Zr3Zn [I4/mmm], (112) surface by DFT (PBEsol) → surface energy per unit area 1.75 J m⁻²
Y3MgO [Pm-3m], (221) surface by DFT (r2SCAN) → surface energy per unit area 1.16 J m⁻²
Zr3NiN [Cmcm], (023) surface, without spin polarization by DFT (r2SCAN) → surface energy per unit area 2.12 J m⁻²
LiBiS2 [R-3m], (10-17) surface by r2SCAN+rVV10 → surface energy per unit area 0.46 J m⁻²